{"compound": "the gas-phase addition MoOF4 + HI → Mo(OH)F4I", "method": "PW6B95-D3(BJ)//ωB97X-D3(BJ)", "remark": "not checked against measurements", "singlet TS enthalpy relative to isolated reactants (T = 298 K) [kJ mol⁻¹]": 110.9}
{"compound": "the gas-phase reaction InH2(OiPr) → InH3 + Me2CO", "method": "ωB97M-V//PBE0-D3(BJ)", "remark": "not checked against measurements", "ΔH‡ (298 K), one step [kJ mol⁻¹]": 93.4, "G_TS − G_reactants at 298 K and 1 bar, single step [kJ mol⁻¹]": 97, "G_TS − G_reactants at 500 K and 1 bar, single step [kJ mol⁻¹]": 99, "G_TS − G_reactants at 700 K and 1 bar, single step [kJ mol⁻¹]": 101}
{"compound": "gas-phase reaction MoCl5 + SiH(OSiH3)3 → MoHCl4 + SiCl(OSiH3)3", "system": "second reactant: a molecular model of a hydride; surface modeled: silica", "method": "PBE0-D3(BJ)//ωB97X-D3(BJ)", "remark": "not checked against measurements", "activation enthalpy at 298 K relative to the separated reactants on the doublet surface [kJ mol⁻¹]": 20.6}
{"compound": "gas-phase reaction GaH2(OiPr) → GaH + iPrOH", "method": "r2SCAN-D4//PBE0-D3(BJ)", "remark": "not checked against measurements", "ΔH‡ (298 K), one step [kJ mol⁻¹]": 217.7}
{"compound": "the gas-phase reaction Sc(NMe2)3 + NH3 → Sc(NH2)(NMe2)2 + HNMe2", "method": "ωB97M(2)//PBE0-D3(BJ)", "remark": "not checked against measurements; the saddle lies below the separated products; the reactants first form a complex; the barrier from the reactants' complex may be much higher", "H_TS − ΣH(separated reactants) at 298 K, one step [kJ mol⁻¹]": -52.9}
{"compound": "gas-phase reaction Al(iPr-amd)I2 → Al(CH3)I2 + CH3CH(CH3)NC(CH3)NCHCH3", "system": "iPr-amd: N,N'-diisopropylacetamidinate", "method": "optB88-vdW//PBE0-D3(BJ)", "remark": "the same calculation in ωB97M-V missed its lab check on main-group barriers; the saddle lies below the separated products; a bond opens before this saddle, over an unknown barrier", "enthalpy of activation at 298 K for a single step [kJ mol⁻¹]": 242.1}
{"compound": "gas-phase reaction AsH2(vinyl) → AsH + C2H4", "method": "r2SCAN-D4//PBE0-D3(BJ)", "remark": "not checked against measurements; the products need a change of spin", "ΔH‡ (298 K), one step [kJ mol⁻¹]": 151.6}
{"compound": "gas-phase reaction Al(NEt2)3 + H2O → Al(NEt2)2(OH) + HNEt2", "method": "ωB97M(2)//PBE0-D3(BJ)", "remark": "not checked against measurements; the saddle lies below the separated products; the reactants first form a complex; the barrier from the reactants' complex may be much higher", "H_TS − ΣH(separated reactants) at 298 K, one step [kJ mol⁻¹]": -54.8}
{"compound": "the gas-phase reaction SiBr4 + HF → SiFBr3 + HBr", "method": "ωB97M(2)//PBE0-D3(BJ)", "remark": "not checked against measurements; the barrier from the reactants' complex may be much higher", "H_TS − ΣH(separated reactants) at 298 K, one step [kJ mol⁻¹]": 130.7}
{"compound": "the gas-phase reaction HfCl4 + H2O → HfCl3(OH) + HCl", "method": "ωB97M(2)//PBE0-D3(BJ)", "remark": "not checked against measurements; the barrier from the reactants' complex may be much higher", "H_TS − ΣH(separated reactants) at 298 K, one step [kJ mol⁻¹]": 14.7}
{"compound": "gas-phase reaction Sb(OiPr)3 + H2O → Sb(OH)(OiPr)2 + iPrOH", "method": "CCSD(T)//PBE0-D3(BJ)", "remark": "not checked against measurements; the barrier from the reactants' complex may be much higher", "H_TS − ΣH(separated reactants) at 298 K, one step [kJ mol⁻¹]": 37.4}
{"compound": "the gas-phase oxidative addition Rh(CH2CHCH2)(CO)2 + Si2H6 → Rh(CH2CHCH2)(SiH3)2(CO)2", "method": "PW6B95-D3(BJ)//ωB97X-D3(BJ)", "remark": "the same calculation in ωB97M-V missed its lab check on activation energies", "singlet TS enthalpy relative to isolated reactants (T = 298 K) [kJ mol⁻¹]": 25.5}
{"compound": "the gas-phase reaction Ir(thd)(cod) + H2 → IrH(cod) + Hthd", "system": "cod: 1,5-cyclooctadiene, thd: 2,2,6,6-tetramethyl-3,5-heptanedionato", "method": "ωB97M(2)//ωB97M-V", "remark": "not checked against measurements; the saddle lies below the separated products; oxidative addition wasn't searched", "H_TS − ΣH(separated reactants) at 298 K, one step [kJ mol⁻¹]": 122.3}
{"compound": "the gas-phase addition WOF4 + HI → W(OH)F4I", "method": "CCSD(T)//ωB97X-D3(BJ)", "remark": "not checked against measurements; its basis overbinds saddles with such heavy atoms, so the barrier is probably too low", "singlet TS enthalpy relative to isolated reactants (T = 298 K) [kJ mol⁻¹]": 99.4}
{"compound": "gas-phase reaction InH2(OSiMe3) → InH + SiMe3(OH)", "method": "PBE0-D3(BJ)", "remark": "not checked against measurements", "ΔH‡ (298 K), one step [kJ mol⁻¹]": 175.2, "Δ‡S (one step, 298 K, 1 bar) [J/(mol K)]": 9}
{"compound": "gas-phase reaction Mo(CO)5 + Si(NH2)4 → MoH(NHSi(NH2)3)(CO)5", "system": "second reactant: a molecular model of an amino group; surface modeled: silicon nitride", "method": "PW6B95-D3(BJ)//ωB97X-D3(BJ)", "remark": "not checked against measurements", "singlet TS enthalpy relative to isolated reactants (T = 298 K) [kJ mol⁻¹]": 99.9}
{"compound": "gas-phase reaction CdMe2 + HF → CdMeF + CH4", "method": "r2SCAN-D4//PBE0-D3(BJ)", "remark": "not checked against measurements; the barrier from the reactants' complex may be much higher", "H_TS − ΣH(separated reactants) at 298 K, one step [kJ mol⁻¹]": 16.7}
{"compound": "gas-phase reaction GaH3 + HF → GaH2F + H2", "method": "r2SCAN-D4//PBE0-D3(BJ)", "remark": "not checked against measurements; the barrier from the reactants' complex may be much higher", "H_TS − ΣH(separated reactants) at 298 K, one step [kJ mol⁻¹]": -5.5}
{"compound": "gas-phase reaction La(NEtMe)3 + H2O → La(NEtMe)2(OH) + HNEtMe", "method": "ωB97M-V", "remark": "not checked against measurements; the saddle lies below the separated products; the reactants first form a complex; the barrier from the reactants' complex may be much higher", "H_TS − ΣH(separated reactants) at 298 K, one step [kJ mol⁻¹]": -81.0, "ΔG‡ (298 K, 1 bar), one step, relative to separated reactants [kJ mol⁻¹]": -37, "ΔG‡ (500 K, 1 bar), one step, relative to separated reactants [kJ mol⁻¹]": -5, "ΔG‡ (700 K, 1 bar), one step, relative to separated reactants [kJ mol⁻¹]": 26, "entropy of activation at 298 K and 1 bar (elementary step, from separated reactants) [J/(mol K)]": -148}
{"compound": "gas-phase abstraction reaction of SiH2Cl2 with CH3 to give SiH2Cl and CH3Cl", "method": "PW6B95-D3(BJ)//ωB97X-D3(BJ)", "remark": "the same calculation in ωB97M-V missed its lab check on activation energies", "activation enthalpy at 298 K relative to the separated reactants on the doublet surface [kJ mol⁻¹]": 123.0}
{"compound": "addition MoO2I2(g) + Si2H6(g) → MoO(SiH3O)(SiH3)I2(g)", "method": "PW6B95-D3(BJ)//ωB97X-D3(BJ)", "remark": "not checked against measurements", "singlet TS enthalpy relative to isolated reactants (T = 298 K) [kJ mol⁻¹]": 111.4}
{"compound": "the gas-phase reaction Al(CH3CH(CH2)CH3)Br2 → Al(CH3)Br2 + CH3CHCH2", "method": "ωB97M(2)//PBE0-D3(BJ)", "remark": "the same calculation in ωB97M-V missed its lab check on main-group barriers", "enthalpy of activation at 298 K for a single step [kJ mol⁻¹]": 155.6}
{"compound": "exchange reaction AlF3(g) + SiCl4(g) → AlClF2(g) + SiCl3F(g)", "method": "ωB97M-V//ωB97X-D3(BJ)", "remark": "not checked against measurements", "singlet TS enthalpy relative to isolated reactants (T = 298 K) [kJ mol⁻¹]": 2.9}
{"compound": "gas-phase reaction BMe2(NHiPr) → BHMe2 + HN=CMe2", "method": "PBE0-D3(BJ)", "remark": "not checked against measurements; the saddle lies below the separated products", "ΔH‡ (298 K), one step [kJ mol⁻¹]": 214.2, "Δ‡S (one step, 298 K, 1 bar) [J/(mol K)]": -9}